DFT results

At the HSE06 with spin–orbit coupling level, electron carriers in SrUO₄ in #166 (remark: The electrons are so heavy that they may hop rather than move in bands, which the calculation assumes) shows a thermoelectric power at 600 K and a carrier density of 1e+18 cm⁻³ of -856 uV/K, a thermoelectric power at 600 K and a carrier density of 1e+19 cm⁻³ of -658 uV/K, a thermoelectric power at 600 K and a carrier density of 1e+20 cm⁻³ of -459 uV/K and a thermoelectric power at 600 K and a carrier density of 1e+21 cm⁻³ of -260 uV/K.
According to HSE06 with spin–orbit coupling, holes in Ag2SeO4 in Fddd has a thermoelectric power at 600 K and a carrier density of 1e+18 cm⁻³ of 818 uV/K, a thermoelectric power at 600 K and a carrier density of 1e+19 cm⁻³ of 620 uV/K, a thermoelectric power at 600 K and a carrier density of 1e+20 cm⁻³ of 421 uV/K and a thermoelectric power at 600 K and a carrier density of 1e+21 cm⁻³ of 222 uV/K.
According to HSE06 with spin–orbit coupling, electron carriers in CaWON₂ in #1 has a thermoelectric power at 600 K and a carrier density of 1e+18 cm⁻³ of -614 uV/K, a thermoelectric power at 600 K and a carrier density of 1e+19 cm⁻³ of -417 uV/K, a thermoelectric power at 600 K and a carrier density of 1e+20 cm⁻³ of -230 uV/K and a thermoelectric power at 600 K and a carrier density of 1e+21 cm⁻³ of -72 uV/K.
According to r2SCAN with spin–orbit coupling, hole transport in YBS₃ in #14 has a thermoelectric power at 600 K and a carrier density of 1e+18 cm⁻³ of 705 uV/K, a thermoelectric power at 600 K and a carrier density of 1e+19 cm⁻³ of 507 uV/K, a thermoelectric power at 600 K and a carrier density of 1e+20 cm⁻³ of 311 uV/K and a thermoelectric power at 600 K and a carrier density of 1e+21 cm⁻³ of 136 uV/K.
According to r2SCAN with spin–orbit coupling, hole transport in BaCa₂Bi₂ in #164 (remark: The undoped crystal's own electrons and holes change the coefficient by 10 μV/K or more up to 10¹⁸ per cm³ at 900 K, and the second set's often at heavier doping and lower temperature too. Those values hang on the gap, and on giving electrons and holes the same relaxation time. r2SCAN usually makes a gap too narrow. HSE06 gives these bands a gap of 1.18 eV) has a thermoelectric power at 600 K and a carrier density of 1e+18 cm⁻³ of 642 uV/K, a thermoelectric power at 600 K and a carrier density of 1e+19 cm⁻³ of 446 uV/K, a thermoelectric power at 600 K and a carrier density of 1e+20 cm⁻³ of 264 uV/K and a thermoelectric power at 600 K and a carrier density of 1e+21 cm⁻³ of 128 uV/K.
According to r2SCAN with spin–orbit coupling, electron carriers in KMgP in #129 has a thermoelectric power at 600 K and a carrier density of 1e+18 cm⁻³ of -411 uV/K, a thermoelectric power at 600 K and a carrier density of 1e+19 cm⁻³ of -224 uV/K and a thermoelectric power at 600 K and a carrier density of 1e+20 cm⁻³ of -107 uV/K.
According to HSE06 with spin–orbit coupling, hole transport in Sr₂Ta₂O₇ in #36 has a thermoelectric power at 600 K and a carrier density of 1e+18 cm⁻³ of 772 uV/K, a thermoelectric power at 600 K and a carrier density of 1e+19 cm⁻³ of 573 uV/K, a thermoelectric power at 600 K and a carrier density of 1e+20 cm⁻³ of 376 uV/K and a thermoelectric power at 600 K and a carrier density of 1e+21 cm⁻³ of 186 uV/K.
According to r2SCAN with spin–orbit coupling, electron carriers in Zn₂SnTe₄ in #111 (remark: The undoped crystal's own electrons and holes change the coefficient by 10 μV/K or more up to 10¹⁹ per cm³ at 300 K, up to 10¹⁹ at 600 K and up to 10²⁰ at 900 K, and the second set's often at heavier doping and lower temperature too. Those values hang on the gap, and on giving electrons and holes the same relaxation time. r2SCAN usually makes a gap too narrow. HSE06 gives these bands a gap of 0.19 eV) has a thermoelectric power at 600 K and a carrier density of 1e+18 cm⁻³ of -67 uV/K, a thermoelectric power at 600 K and a carrier density of 1e+19 cm⁻³ of -102 uV/K and a thermoelectric power at 600 K and a carrier density of 1e+20 cm⁻³ of -98 uV/K.
According to r2SCAN with spin–orbit coupling, electrons in Ca3GaN3 in P63/m has a thermoelectric power at 600 K and a carrier density of 1e+18 cm⁻³ of -417 uV/K, a thermoelectric power at 600 K and a carrier density of 1e+19 cm⁻³ of -226 uV/K and a thermoelectric power at 600 K and a carrier density of 1e+20 cm⁻³ of -79 uV/K.
According to r2SCAN with spin–orbit coupling, hole transport in AlGeS in #166 (remark: The undoped crystal's own electrons and holes change the coefficient by 10 μV/K or more up to 10¹⁸ per cm³ at 600 K and up to 10¹⁹ at 900 K, and the second set's often at heavier doping and lower temperature too. Those values hang on the gap, and on giving electrons and holes the same relaxation time. r2SCAN usually makes a gap too narrow. HSE06 gives these bands a gap of 0.78 eV) has a thermoelectric power at 600 K and a carrier density of 1e+18 cm⁻³ of 333 uV/K, a thermoelectric power at 600 K and a carrier density of 1e+19 cm⁻³ of 291 uV/K and a thermoelectric power at 600 K and a carrier density of 1e+20 cm⁻³ of 132 uV/K.
According to r2SCAN with spin–orbit coupling, electron carriers in Cs₂PoBr₆ in #225 has a thermoelectric power at 600 K and a carrier density of 1e+18 cm⁻³ of -683 uV/K, a thermoelectric power at 600 K and a carrier density of 1e+19 cm⁻³ of -486 uV/K, a thermoelectric power at 600 K and a carrier density of 1e+20 cm⁻³ of -291 uV/K and a thermoelectric power at 600 K and a carrier density of 1e+21 cm⁻³ of -102 uV/K.
At the HSE06 with spin–orbit coupling level, hole transport in Ca₃TeS₂ in #164 shows a thermoelectric power at 600 K and a carrier density of 1e+18 cm⁻³ of 527 uV/K, a thermoelectric power at 600 K and a carrier density of 1e+19 cm⁻³ of 330 uV/K, a thermoelectric power at 600 K and a carrier density of 1e+20 cm⁻³ of 144 uV/K and a thermoelectric power at 600 K and a carrier density of 1e+21 cm⁻³ of 40 uV/K.
At the HSE06 with spin–orbit coupling level, holes in NH4BAsO4F in Cc (remark: The holes are so heavy that they may hop rather than move in bands, which the calculation assumes) shows a thermoelectric power at 600 K and a carrier density of 1e+18 cm⁻³ of 864 uV/K, a thermoelectric power at 600 K and a carrier density of 1e+19 cm⁻³ of 666 uV/K, a thermoelectric power at 600 K and a carrier density of 1e+20 cm⁻³ of 468 uV/K and a thermoelectric power at 600 K and a carrier density of 1e+21 cm⁻³ of 269 uV/K.
At the r2SCAN with spin–orbit coupling level, hole transport in ordered Mg₀.₁₂₅Zn₀.₈₇₅O in #156 shows a thermoelectric power at 600 K and a carrier density of 1e+18 cm⁻³ of 750 uV/K, a thermoelectric power at 600 K and a carrier density of 1e+19 cm⁻³ of 551 uV/K, a thermoelectric power at 600 K and a carrier density of 1e+20 cm⁻³ of 355 uV/K and a thermoelectric power at 600 K and a carrier density of 1e+21 cm⁻³ of 176 uV/K.
According to HSE06 with spin–orbit coupling, electron carriers in Hg₃S₂F₂ in #199 has a thermoelectric power at 600 K and a carrier density of 1e+18 cm⁻³ of -447 uV/K, a thermoelectric power at 600 K and a carrier density of 1e+19 cm⁻³ of -253 uV/K and a thermoelectric power at 600 K and a carrier density of 1e+20 cm⁻³ of -93 uV/K.
According to r2SCAN with spin–orbit coupling, electron carriers in ZrTi₂Ni₄As₄ in #6 (remark: The undoped crystal's own electrons and holes change the coefficient by 10 μV/K or more up to 10²¹ per cm³ at 300 K, up to 10²¹ at 600 K and up to 10²¹ at 900 K, and the second set's often at heavier doping and lower temperature too. Those values hang on the overlap, and on giving electrons and holes the same relaxation time. r2SCAN can close a real gap. HSE06 gives these bands no gap) has a thermoelectric power at 600 K and a carrier density of 1e+18 cm⁻³ of -2 uV/K, a thermoelectric power at 600 K and a carrier density of 1e+19 cm⁻³ of -2 uV/K, a thermoelectric power at 600 K and a carrier density of 1e+20 cm⁻³ of -6 uV/K and a thermoelectric power at 600 K and a carrier density of 1e+21 cm⁻³ of -34 uV/K.
At the r2SCAN with spin–orbit coupling level, hole transport in ScB₃O₆ in #5 shows a thermoelectric power at 600 K and a carrier density of 1e+18 cm⁻³ of 698 uV/K, a thermoelectric power at 600 K and a carrier density of 1e+19 cm⁻³ of 499 uV/K, a thermoelectric power at 600 K and a carrier density of 1e+20 cm⁻³ of 303 uV/K and a thermoelectric power at 600 K and a carrier density of 1e+21 cm⁻³ of 122 uV/K.
According to r2SCAN with spin–orbit coupling, hole transport in AgCu₂PS₄ in #121 has a thermoelectric power at 600 K and a carrier density of 1e+18 cm⁻³ of 790 uV/K, a thermoelectric power at 600 K and a carrier density of 1e+19 cm⁻³ of 591 uV/K, a thermoelectric power at 600 K and a carrier density of 1e+20 cm⁻³ of 394 uV/K and a thermoelectric power at 600 K and a carrier density of 1e+21 cm⁻³ of 203 uV/K.
At the HSE06 with spin–orbit coupling level, electron carriers in Na₄MgSi₂Se₆ in #5 shows a thermoelectric power at 600 K and a carrier density of 1e+18 cm⁻³ of -662 uV/K, a thermoelectric power at 600 K and a carrier density of 1e+19 cm⁻³ of -464 uV/K, a thermoelectric power at 600 K and a carrier density of 1e+20 cm⁻³ of -270 uV/K and a thermoelectric power at 600 K and a carrier density of 1e+21 cm⁻³ of -96 uV/K.
At the r2SCAN with spin–orbit coupling level, electron carriers in paraelectric SbSI shows a thermoelectric power at 600 K and a carrier density of 1e+18 cm⁻³ of -607 uV/K, a thermoelectric power at 600 K and a carrier density of 1e+19 cm⁻³ of -409 uV/K, a thermoelectric power at 600 K and a carrier density of 1e+20 cm⁻³ of -214 uV/K and a thermoelectric power at 600 K and a carrier density of 1e+21 cm⁻³ of -57 uV/K.
At the r2SCAN with spin–orbit coupling level, hole transport in Mg₂Nb₂O₇ in #12 shows a thermoelectric power at 600 K and a carrier density of 1e+18 cm⁻³ of 701 uV/K, a thermoelectric power at 600 K and a carrier density of 1e+19 cm⁻³ of 503 uV/K, a thermoelectric power at 600 K and a carrier density of 1e+20 cm⁻³ of 310 uV/K and a thermoelectric power at 600 K and a carrier density of 1e+21 cm⁻³ of 143 uV/K.
At the r2SCAN with spin–orbit coupling level, hole transport in La₂Pd₂O₅ in #84 (remark: The undoped crystal's own electrons and holes change the coefficient by 10 μV/K or more up to 10¹⁸ per cm³ at 900 K, and the second set's often at heavier doping and lower temperature too. Those values hang on the gap, and on giving electrons and holes the same relaxation time. r2SCAN usually makes a gap too narrow. HSE06 gives these bands a gap of 2.84 eV; The holes are so heavy that they may hop rather than move in bands, which the calculation assumes) shows a thermoelectric power at 600 K and a carrier density of 1e+18 cm⁻³ of 778 uV/K, a thermoelectric power at 600 K and a carrier density of 1e+19 cm⁻³ of 580 uV/K, a thermoelectric power at 600 K and a carrier density of 1e+20 cm⁻³ of 382 uV/K and a thermoelectric power at 600 K and a carrier density of 1e+21 cm⁻³ of 187 uV/K.
According to HSE06 with spin–orbit coupling, hole transport in N-melilite (Y₂Si₃O₃N₄) has a thermoelectric power at 600 K and a carrier density of 1e+18 cm⁻³ of 662 uV/K, a thermoelectric power at 600 K and a carrier density of 1e+19 cm⁻³ of 464 uV/K, a thermoelectric power at 600 K and a carrier density of 1e+20 cm⁻³ of 271 uV/K and a thermoelectric power at 600 K and a carrier density of 1e+21 cm⁻³ of 104 uV/K.
At the HSE06 with spin–orbit coupling level, electron carriers in α-MgSO₄ shows a thermoelectric power at 600 K and a carrier density of 1e+18 cm⁻³ of -491 uV/K, a thermoelectric power at 600 K and a carrier density of 1e+19 cm⁻³ of -296 uV/K and a thermoelectric power at 600 K and a carrier density of 1e+20 cm⁻³ of -122 uV/K.